## HI(a) → H(a) + I(a) dissociation step on the Al-terminated Al₃Ta(110) facet
RPBE//rev-vdW-DF2 results
remark: no saddle, as the path falls straight to the products
energy of the proposed path's top above the adsorbed reactant: 0.00 eV
energy of the proposed path's top relative to the gas-phase reactant: 0.01 eV

## monoclinic ZrO₂ in No. 14, Ge substitutional on Zr (Ge_Zr), spin magnetic moments of 1 and 0 μB in charge states -1 and -2, respectively
r²SCAN results
remark: one charge is never the lowest (negative U); such barriers missed their lab check, and real ones can be far lower
classical capture barrier from the configuration-coordinate curves (electron capture at charge -1): 0.04 eV
Marcus capture barrier (electron capture at charge -1): 0.02 eV

## the gas-phase dissociation IrF2(OH) → IrF2 + OH
B2GP-PLYP-D3(BJ)//ωB97X-D3(BJ) results
remark: not checked against measurements
bond dissociation energy at 0 K: 2.60 eV

## single Cr atom on free-standing graphene with an O-doped divacancy (4 rim C atoms replaced by O)
rev-vdW-DF2 on r²SCAN+rVV10 geometries results
remark: the same calculation in r2SCAN+rVV10 missed its lab check
binding energy (at its deepest site, against the free atom, positive if bound): 1.57 eV
energy relative to an adatom on the pristine sheet (at its deepest site): -1.16 eV